DFT results

Task: estimate the RPBE on rescaled r²SCAN geometries result for an O interstitial in Ti₂CN (I4₁/amd) (kick-out configuration with O on the N site, in equilibrium with 1 bar O₂, provided no compound precipitates) (remark: not checked against measurements; the lowest interstitial has a host atom off its site, which may take a high barrier to reach; in the undisturbed crystal it would dissolve less, bind to vacancies much more strongly and perhaps move faster).
Answer: log₁₀ solubility of O (O/host atomic ratio) at 100 °C -16.2, log₁₀ solubility of O (O/host atomic ratio) at 400 °C -10.9 and log₁₀ solubility of O (O/host atomic ratio) at 800 °C -8.3

Task: estimate the PBEsol on rescaled r²SCAN geometries result for an O interstitial in ZrSi₂ (Cmcm) (in equilibrium with H₂O and H₂ at 1 bar each, compound phases excluded) (remark: not checked against measurements).
Answer: log₁₀ solubility of O (O/host atomic ratio) at 100 °C -20.1, log₁₀ solubility of O (O/host atomic ratio) at 400 °C -12.1 and log₁₀ solubility of O (O/host atomic ratio) at 800 °C -8.3

Task: estimate the RPBE on rescaled r²SCAN geometries result for O trapped at a vacancy in Re (P63/mmc) (vacancies in equilibrium, under 1 bar of O2, if no compound forms) (remark: not checked against measurements).
Answer: log₁₀ solubility of O (O/host atomic ratio) at 100 °C -25.1, log₁₀ solubility of O (O/host atomic ratio) at 400 °C -15.9 and log₁₀ solubility of O (O/host atomic ratio) at 800 °C -11.6